Computed values

Compound & Symmetry & Case & Method & Shortest S-Cu distance [Å] & Displacement of S off the lattice site [Å] \\
\hline
Cu & Fm$\bar{3}$m, no. 225 & substitutional Al-S pair (both on Cu sites), supercell of 108 sites, pair distance 4.42 Å, ideal sites 4.37 Å apart, 2 shared host neighbours & r2SCAN meta-GGA & 2.53 & 0.03 \\